Computed values

Compound & System & Method & Remark & Result \\
\hline
a-InGaO (In:Ga = 3:1) & O atom (bonded to 4 In; 2.91 Å from the defect) at an O vacancy holding two H (charge +2; as one H on metal and a hydroxyl; the missing O was bonded to 2 In and 2 Ga; nearest metals Ga at 2.0 Å, In at 2.2 Å, Ga at 2.2 Å, In at 2.7 Å and Ga at 3.4 Å) & HSE06 on r2SCAN geometries & such values missed their lab check; a learned potential made the glass & electric quadrupole coupling constant C_Q of the O-17 nucleus 1.29 MHz \\
In-Ga-Zn oxide (amorphous, 2:1:1 metal atomic ratio) & O atom (bonded to 1 In, 1 Ga and 1 Zn; 2.74 Å from the defect) (the higher in coupling of 2 such) at an O vacancy (charge +2; the missing O was bonded to 1 In and 2 Ga; nearest metals In at 2.0 Å, Ga at 2.6 Å, Ga at 2.7 Å, Zn at 3.1 Å and Zn at 3.3 Å) & LAK on r2SCAN geometries & such values missed their lab check; a learned potential made the glass & electric quadrupole coupling constant C_Q of the O-17 nucleus 5.05 MHz \\
a-Ga2O3 & O atom (bonded to 3 Ga at 1.86 to 2.00 Å), defect-free quenched configuration #1 & r2SCAN with semicore states & such values missed their lab check; a learned potential made the glass & electric quadrupole coupling constant C_Q of the O-17 nucleus 6.37 MHz \\
amorphous InGaZnO4 quenched at 3 K/ps & O atom (bonded to 1 In and 2 Ga; 1.71 Å from the defect) at interstitial H (charge +1; as a hydroxyl; nearest metals Zn at 2.4 Å, Zn at 2.4 Å, In at 2.5 Å, Ga at 2.6 Å and Ga at 2.9 Å) & LAK on r2SCAN geometries & such values missed their lab check; a learned potential made the glass; includes a lasting rearrangement of the glass & electric quadrupole coupling constant C_Q of the O-17 nucleus 4.00 MHz \\
amorphous In-Zn oxide (In:Zn = 1:1) & O atom (bonded to 3 In and 1 Zn; 3.32 Å from the defect) at an O vacancy (charge +2; the missing O was bonded to 3 In and 2 Zn; nearest metals In at 2.0 Å, In at 2.4 Å, Zn at 2.5 Å, Zn at 2.7 Å and In at 2.7 Å) & LAK on r2SCAN geometries & such values missed their lab check; a learned potential made the glass; the sign means little, as η is near 1 & electric quadrupole coupling constant C_Q of the O-17 nucleus -3.43 MHz \\
a-InGaO (In:Ga = 1:1) & O atom (bonded to 1 In and 2 Ga at 1.83 to 2.07 Å), defect-free quenched configuration #2 & r2SCAN with semicore states & such values missed their lab check; a learned potential made the glass & electric quadrupole coupling constant C_Q of the O-17 nucleus 5.71 MHz \\
amorphous In-Ga-Zn oxide (In:Ga:Zn = 1:2:1) & O atom (bonded to 2 In, 1 Ga and 1 Zn; 3.28 Å from the defect) at an O vacancy (charge 0; the missing O was bonded to 1 In and 2 Ga; nearest metals Ga at 1.4 Å, In at 1.7 Å, Ga at 2.9 Å, Zn at 3.3 Å and Ga at 3.4 Å) & HSE06 on r2SCAN geometries & such values missed their lab check; a learned potential made the glass & electric quadrupole coupling constant C_Q of the O-17 nucleus -2.21 MHz \\
amorphous In-Ga-Zn oxide (In:Ga:Zn = 3:1:1) & O atom (bonded to 3 Ga; 2.86 Å from the defect) at an O vacancy holding one H (charge -1; as H on metal; the missing O was bonded to 2 In and 2 Zn; nearest metals Zn at 2.0 Å, In at 2.3 Å, In at 2.4 Å, Ga at 2.5 Å and Zn at 2.6 Å) & r2SCAN meta-GGA & such values missed their lab check; a learned potential made the glass; it may ionize in a larger cell; metals trap two of the electrons, and in HSE06 such forms are almost never as stable as charge +1 & electric quadrupole coupling constant C_Q of the O-17 nucleus 5.55 MHz; ηQ 0.20 \\
In-Ga-Zn oxide (amorphous, 1:1:4 metal atomic ratio) & O atom (bonded to 1 In, 1 Ga and 1 Zn at 1.85 to 1.99 Å), defect-free quenched configuration #3 & r2SCAN meta-GGA & such values missed their lab check; a learned potential made the glass & electric quadrupole coupling constant C_Q of the O-17 nucleus 5.32 MHz; ηQ 0.70 \\
In-Ga-Zn oxide (amorphous, 3:1:2 metal atomic ratio) & O atom (bonded to 1 In, 1 Ga and 1 Zn; 3.77 Å from the defect) at interstitial H (charge +1; as a hydroxyl; nearest metals In at 2.6 Å, In at 2.7 Å, In at 2.7 Å, Zn at 2.9 Å and Ga at 3.0 Å) & r2SCAN meta-GGA & such values missed their lab check; a learned potential made the glass; the structure isn't a minimum in HSE06 & electric quadrupole coupling constant C_Q of the O-17 nucleus 4.84 MHz; ηQ 0.60 \\
In-Ga-Zn oxide (amorphous, 4:2:3 metal atomic ratio) & O atom (bonded to 1 In and 2 Ga; to 2 In and 1 Ga without the defect; 3.26 Å from the defect) at an O vacancy holding one H (charge +1; as H on metal; the missing O was bonded to 2 In and 1 Ga; nearest metals Ga at 1.6 Å, In at 2.1 Å, In at 2.9 Å, In at 3.1 Å and Ga at 3.2 Å) & LAK on r2SCAN geometries & such values missed their lab check; a learned potential made the glass & electric quadrupole coupling constant C_Q of the O-17 nucleus 4.43 MHz \\
In-Ga-Zn oxide (amorphous, 2:2:1 metal atomic ratio) & O atom (bonded to 2 Ga and 1 Zn; to 1 In, 2 Ga and 1 Zn without the defect; 2.79 Å from the defect) at interstitial H (charge -1; as a hydroxyl; nearest metals In at 2.5 Å, Zn at 2.5 Å, In at 2.9 Å, Zn at 3.0 Å and In at 3.2 Å) & LAK on r2SCAN geometries & such values missed their lab check; a learned potential made the glass; metals trap two of the electrons, and in HSE06 such forms are almost never as stable as charge +1; includes a lasting rearrangement of the glass & electric quadrupole coupling constant C_Q of the O-17 nucleus 3.46 MHz \\
a-GaZnO (Ga:Zn = 1:2) & O atom (bonded to 2 Ga; 3.83 Å from the defect) at an O vacancy holding two H (charge +2; as one H on metal and a hydroxyl; the missing O was bonded to 2 Ga and 1 Zn; nearest metals Ga at 1.8 Å, Ga at 1.9 Å, Zn at 2.3 Å, Zn at 2.7 Å and Zn at 3.6 Å) & HSE06 on r2SCAN geometries & such values missed their lab check; a learned potential made the glass & electric quadrupole coupling constant C_Q of the O-17 nucleus -5.01 MHz \\
In-Ga-Zn oxide (amorphous, 5:1:6 metal atomic ratio) & O atom (bonded to 3 In and 1 Zn; to 2 In and 1 Zn without the defect; 2.98 Å from the defect) at interstitial H (charge +1; as a hydroxyl; nearest metals Zn at 2.5 Å, In at 2.6 Å, In at 2.7 Å, In at 3.1 Å and Ga at 3.2 Å) & HSE06 on r2SCAN geometries & such values missed their lab check; a learned potential made the glass & electric quadrupole coupling constant C_Q of the O-17 nucleus -2.20 MHz \\
a-InGaO (In:Ga = 1:5) & O atom (bonded to 1 In and 2 Ga; to 2 In and 2 Ga without the defect; 2.98 Å from the defect) at an O vacancy (charge +2; the missing O was bonded to 2 In and 2 Ga; nearest metals Ga at 2.0 Å, In at 2.4 Å, In at 3.0 Å, Ga at 3.1 Å and In at 3.3 Å) & LAK on r2SCAN geometries & such values missed their lab check; a learned potential made the glass; includes a lasting rearrangement of the glass & electric quadrupole coupling constant C_Q of the O-17 nucleus 4.79 MHz \\
a-InZnO (In:Zn = 1:2) & O atom (neighbours Zn at 1.92 Å (which has 4 O), Zn at 1.94 Å (3 O), Zn at 2.05 Å (4 O), In at 2.14 Å (6 O); 2.52 Å from the defect) at an O vacancy (charge 0; the missing O was bonded to 2 In and 2 Zn; nearest metals Zn at 1.7 Å, In at 1.8 Å, In at 2.1 Å, Zn at 2.9 Å and Zn at 3.5 Å) & r2SCAN meta-GGA & such values missed their lab check; a learned potential made the glass; it may ionize in a larger cell & electric quadrupole coupling constant C_Q of the O-17 nucleus -2.20 MHz; ηQ 0.70 \\